{"formula": "SiH3I* -> SiH3* + I* on RhSi(011) with the MnP structure, Si-terminated, in the b < a < c setting", "xc": "harmonic transition-state theory on r²SCAN+rVV10//rev-vdW-DF2", "remark": "the same calculation in rev-vdW-DF2 missed its lab check on barriers; no saddle was found on the path", "log10 of the backward rate constant in s⁻¹ (300 °C, per site at unit coverages)": 0.9, "log10 of the reaction probability per collision from the gas (300 °C)": 0.0}
{"formula": "elementary step *CHNH → *HCN + *H on the Si/Ti-terminated (131) facet of TiSi2 (C54 structure, a < b < c)", "xc": "harmonic transition-state theory on r²SCAN+rVV10//rev-vdW-DF2", "remark": "the same calculation in rev-vdW-DF2 missed its lab check on barriers; the surface itself rearranges", "log10 of the backward rate constant in s⁻¹ (300 °C, per site at unit coverages)": 7.1}
{"formula": "the reaction Ru(cod)(CO)3* → Ru(CO)3* + cod* on Ru(0001)", "case": "cod: 1,5-cyclooctadiene", "xc": "harmonic transition-state theory on r²SCAN+rVV10//rev-vdW-DF2", "remark": "the same calculation in rev-vdW-DF2 missed its lab check on barriers", "log10 of the backward rate constant in s⁻¹ (300 °C, per site at unit coverages)": -10.1, "log10 of the reaction probability per collision from the gas (300 °C)": 0.0}
{"formula": "CH3CH(CH3)NC(CH2)NC(CH3)CH3* → CH3CH(CH2)NC(CH2)NC(CH3)CH3* + H* on Ni/Si-terminated NiSi(111)", "xc": "harmonic transition-state theory on rev-vdW-DF2", "remark": "this method missed its lab check on barriers; the surface itself rearranges", "log10 of the backward rate constant in s⁻¹ (300 °C, per site at unit coverages)": -8.9}
{"formula": "elementary step MoF2* → MoF* + F* on C-covered Mo(110) with 10.7 preadsorbed C atoms per nm²", "case": "slab cell with a surface area of 1.12 nm²", "xc": "harmonic transition-state theory on r²SCAN+rVV10//rev-vdW-DF2", "remark": "the same calculation in rev-vdW-DF2 missed its lab check on clean surfaces' barriers; the surface itself rearranges; the layer rearranges into a lower form than its reference; the layer has a lower arrangement that the search missed; the layer rearranges into a higher form than its reference, and a lower one may exist; may include a further rebuilding of the surface; the saddle is mainly another motion than the bond's breaking", "log10 of the backward rate constant in s⁻¹ (300 °C, per site at unit coverages)": 11.1}
{"formula": "the reaction Co(CH2CCH2)(CO)2* → Co(CO)2* + CH2CCH2* on Co(0001)", "xc": "harmonic transition-state theory on r²SCAN+rVV10//rev-vdW-DF2", "remark": "the same calculation in rev-vdW-DF2 missed its lab check on barriers; the program warned about an electronic state; its magnetic state may differ from rev-vdW-DF2's", "log10 of the backward rate constant in s⁻¹ (300 °C, per site at unit coverages)": 11.3}
{"formula": "reaction Co(tmeda)(C2H5)Cl* → Co(tmeda)Cl* + C2H5* on Al/Co-terminated CoAl(110)", "case": "tmeda: tetramethylethylenediamine", "xc": "harmonic transition-state theory on RPBE//rev-vdW-DF2", "remark": "a lower path, on which other bonds change too, may exist; no saddle, as the path falls straight to the products", "log10 of the backward rate constant in s⁻¹ (300 °C, per site at unit coverages)": 0.6}
{"formula": "reaction Hf(N(CH3)2)2N* → Hf(N(CH3)2)N* + N(CH3)2* on Hf/N-terminated HfN(100)", "xc": "harmonic transition-state theory on r²SCAN+rVV10//rev-vdW-DF2", "remark": "the same calculation in rev-vdW-DF2 missed its lab check on barriers; the program warned about an electronic state; the saddle has no imaginary mode on a rigid slab", "log10 of the backward rate constant in s⁻¹ (300 °C, per site at unit coverages)": 7.2}
{"formula": "reaction CNH2* → NH2* + C* on Si-terminated TiSi(210) (axes b < c < a)", "xc": "harmonic transition-state theory on RPBE//rev-vdW-DF2", "remark": "the surface itself rearranges", "log10 of the backward rate constant in s⁻¹ (300 °C, per site at unit coverages)": 1.6}
{"formula": "reaction Si3H8* → SiH3SiH2SiH2* + H* on Si-terminated ZrSi2(021) (axes c < a < b)", "xc": "harmonic transition-state theory on RPBE//rev-vdW-DF2", "log10 of the backward rate constant in s⁻¹ (300 °C, per site at unit coverages)": 0.2, "log10 of the reaction probability per collision from the gas (300 °C)": -10.2}
{"formula": "splitting of chemisorbed CH3CH into adsorbed CH2CH and a hydrogen adatom on Si-terminated WSi2(112) with the tetragonal structure", "xc": "harmonic transition-state theory on rev-vdW-DF2", "remark": "this method missed its lab check on barriers", "log10 of the backward rate constant in s⁻¹ (300 °C, per site at unit coverages)": 3.5}
{"formula": "decomposition of adsorbed Mo(NH2)Cl to adsorbed MoCl and NH2 over the Mo/N-terminated (001) surface of β-Mo2N", "xc": "harmonic transition-state theory on RPBE//rev-vdW-DF2", "log10 of the backward rate constant in s⁻¹ (300 °C, per site at unit coverages)": 9.2}
{"formula": "reaction HBr* + O* → OH* + Br* on Si-terminated hexagonal MoSi2(10-11)", "xc": "harmonic transition-state theory on r²SCAN+rVV10//rev-vdW-DF2", "remark": "the same calculation in rev-vdW-DF2 missed its lab check on barriers; the surface itself rearranges", "log10 of the backward rate constant in s⁻¹ (300 °C, per site at unit coverages)": -0.5}
{"formula": "reaction Mo((CH3)3CN)(N(CH3)2)* → Mo((CH3)3CN)* + N(CH3)2* on Si-terminated Mo5Si3(110)", "xc": "harmonic transition-state theory on RPBE//rev-vdW-DF2", "remark": "the barrier may be too low, as DFT didn't follow the whole path", "log10 of the backward rate constant in s⁻¹ (300 °C, per site at unit coverages)": 5.6}
{"formula": "splitting of chemisorbed HCl into chlorine and hydrogen adatoms on Ir(111) pre-covered by chlorine at 6.8 atoms/nm²", "case": "slab cell with a surface area of 1.03 nm²", "xc": "harmonic transition-state theory on optB88-vdW//rev-vdW-DF2", "remark": "the same calculation in rev-vdW-DF2 missed its lab check on clean surfaces' barriers", "log10 of the backward rate constant in s⁻¹ (300 °C, per site at unit coverages)": 5.5}
{"formula": "the reaction CH3C* → CH3* + C* on Al-terminated γ-TiAl(110)", "xc": "harmonic transition-state theory on rev-vdW-DF2", "remark": "this method missed its lab check on barriers; a lower minimum than the products' lies just after the saddle", "log10 of the backward rate constant in s⁻¹ (300 °C, per site at unit coverages)": 3.8}